α-AuTi by r²SCAN => density of states within about 0.2 eV of the Fermi level 0.503 states/eV per atom, mean Fermi velocity 4.444 10⁵ m/s
TiMo2 intermetallic [I4/mmm, tetragonal], on the lattice of WMo2 by GGA-PBEsol => density of states within about 0.2 eV of the Fermi level 0.797 states/eV per atom, mean Fermi velocity 4.872 10⁵ m/s, Drude plasma energy (mean over directions) 6.378 eV, Drude plasma energy (in the basal plane) 7.063 eV, Drude plasma energy (along c) 4.717 eV, resistivity times mean free path, ρλ (mean over directions) 7.284 10⁻¹⁶ Ω m²